DFT (PBEsol) gives the AgCuPdSn (100) surface [Pmn2_1, #31] (9.0-Å-thick slab) a density of electronic states g(E) within roughly 0.2 eV on either side of the Fermi level of 0.384 states/eV per atom.
optB86b-vdW predicts that a (110) surface slab of CaAu2Cd (approximately 7 Å thick, with In on the outermost Ca sites) (remark: doubtful) has a density of electronic states g(E) within roughly 0.2 eV on either side of the Fermi level of 0.307 states/eV per atom.
RPBE predicts that the MnAu2Al (110) surface [Fm-3m, #225] (4.5-Å-thick slab) has a density of electronic states g(E) within roughly 0.2 eV on either side of the Fermi level of 0.486 states/eV per atom, a spin polarisation near the Fermi level of -5.44 % and a maximum spin magnetic moment on a single atom of 4.145 Bohr magnetons.
DFT-LDA predicts that the (001) surface of Pt2Mo-type VNi2 [Immm] (7.4 Å film) has a density of electronic states g(E) within roughly 0.2 eV on either side of the Fermi level of 1.389 states/eV per atom.
r2SCAN+D3(BJ) gives tetragonal LaC2 [I4/mmm] a density of electronic states g(E) within roughly 0.2 eV on either side of the Fermi level of 0.314 states/eV per atom and an average Fermi velocity of 7.744 10⁵ m/s.
DFT (r2SCAN) gives TaNbC2 [P-6m2, #187] a density of electronic states g(E) within roughly 0.2 eV on either side of the Fermi level of 0.393 states/eV per atom and an average Fermi velocity of 6.711 10⁵ m/s.
DFT (PBEsol) predicts that the (100) surface of Nb2CrMnP2 [Pmn21] (7.0 Å film) has a density of electronic states g(E) within roughly 0.2 eV on either side of the Fermi level of 0.909 states/eV per atom, a spin polarisation near the Fermi level of -18.82 % and a maximum spin magnetic moment on a single atom of 2.986 Bohr magnetons.
DFT (PBEsol) predicts that the rock-salt TiN (001) surface [Fm-3m, #225] (14.7-Å-thick slab) has a density of electronic states g(E) within roughly 0.2 eV on either side of the Fermi level of 0.440 states/eV per atom.
WC predicts that the (100) surface of Ti2SiGe [C2/m] (4.4 Å film) has a density of electronic states g(E) within roughly 0.2 eV on either side of the Fermi level of 0.520 states/eV per atom.
DFT (PBEsol) gives the ThCoSi3 (100) surface [I4mm, #107] (8.3-Å-thick slab) a density of electronic states g(E) within roughly 0.2 eV on either side of the Fermi level of 0.382 states/eV per atom.
DFT-LDA gives the (10-10) surface of HfN [P63/mmc] (10.8 Å film) a density of electronic states g(E) within roughly 0.2 eV on either side of the Fermi level of 0.379 states/eV per atom.
DFT (PBEsol) gives a (10-10) film of ZrN (about 8 Å thick, with C for the outermost N) a density of electronic states g(E) within roughly 0.2 eV on either side of the Fermi level of 0.345 states/eV per atom.